Computed values

formula & space group & functional & sizes of the largest moments within atomic spheres (Fe) [μB] & sizes of the largest moments within atomic spheres (O) [μB] \\
\hline
BiFe2PaO8 & I-4m2 & hybrid DFT (HSE06) & 3.77 & 0.12 \\